First-principles data

As measured, SiC (4H, P63mc) has a band gap of 3.26 eV (below 5 K). trigonal silicon carbide (SiC) [P3m1] was studied in HSE03, where its calculated maximum gap around the Fermi energy equals 2.433 eV and its calculated energy gap between occupied and unoccupied states equals 2.433 eV.
Within GGA-PBEsol, orthorhombic NbVMo3 [Cmcm] is found to have a DOS near EF (about ±0.2 eV) of 0.549 states/eV per atom.
Ca2CoNi3As4 [C222] was studied in GGA-PBEsol, where its DOS near EF (about ±0.4 eV) equals 0.567 states/eV per atom, its spin polarisation in the vicinity of the Fermi level equals -13.06 % and its maximum site-projected spin moment equals 0.973 μ_B.
the tetragonal BaCuBi(110) surface [I41md] (film 8.3 angstroms in thickness) was studied in r2SCAN+SOC, where its E_vac − E_CBM equals 3.01 eV.
Within BEEF-vdW, the monoclinic GeSiC(010) surface [Cm] (film 9.9 angstroms in thickness) is found to have a DOS near EF (about ±0.2 eV) of 0.178 states/eV per atom.
Within TM, a slab model of the (001) surface of TiNiCu2 (t_film ≈ 10 Å, surface ∥ parent {001}_tet, Ag replacing the outermost Cu) is found to have a DOS near EF (about ±0.2 eV) of 0.609 states/eV per atom.
Within GGA-PBEsol, Cd substituting for Al in NbNi2Al [P63/mmc] (1 in 8) (remark: doubtful: the average over energy may be far from the value at the Fermi level itself, and can even change the other way) is found to have a DOS near EF (about ±0.4 eV) of 0.600 states/eV per atom.
The In(Zn) defect in stannite-type copper zinc silicon selenide (1 of 4 replaced) was studied in WC (remark: doubtful), where its total spin magnetic moment of the cell equals 0.200 μ_B and its maximum site-projected spin moment equals 0.030 μ_B.